Calculated properties

At the PBE+D3(BJ) level, Li6PBi [P-6m2, #187] ((0001) biaxial strain, ε = +1.5%) (remark: doubtful: the gap is so narrow that the bands may be crossed or inverted) shows a calculated energy gap of 0.1 eV. According to HSE06@PBE, a two-dimensional crystal of PtSSe (under an in-plane biaxial strain of +2.4%) has a calculated energy gap of 2.0 eV. According to revTPSS, RuZrAs [P-62m, #189] has a calculated energy gap of 0.0 eV. When it is measured, the band gap is 0 eV (Fe2P type, a metal, no gap). According to GW (G0W0 from LDA), h-BN [P63/mmc, #194] has a calculated energy gap of 4.9 eV. In the lab, it shows a band gap of 6.4 eV (hexagonal, approximate). According to PBE+D3, ZnCd2S3 [P3m1, #156] has a calculated energy gap of 1.2 eV. According to DFT-PBEsol, NaAsSeTe [R3m] has a calculated energy gap of 0.8 eV. At the DFT (r2SCAN) level, BaSrTi2O6 [Pm] (-1.2% biaxial strain in the (001) plane) shows a calculated energy gap of 2.4 eV. Experimentally, Ba0.5Sr0.5TiO3 (alloy, Pm-3m) has an optical gap of 3.05 eV (film, spin-coated at 5500 rpm on Si(100), annealed 850 C, reflectance Tauc plot). At the DFT-PBEsol level, CdMg5O6 [Cmmm, #65] (lattice fixed to that of Mg5ZnO6) shows a calculated energy gap of 1.8 eV. At the HSE06@PBE level, ordered Mg0.5Zn0.5Se [P3m1, #156] ((0001) biaxial strain, ε = +1.6%) shows a calculated energy gap of 2.5 eV. At the DFT (LDA) level, L10 AuAg [P4/mmm] (-3% uniaxial strain along [100]) shows a calculated energy gap of 0.0 eV. At the PW91 level, AlN [P63/mmc] shows a calculated energy gap of 4.9 eV. Experimentally, AlN (P63mc) has a band gap of 6.02 eV (298 K, direct). According to DFT-PBEsol, NiPd2CoGe4 [Pm, #6] ((001) biaxial strain, ε = -0.5%) has a calculated energy gap of 0.0 eV.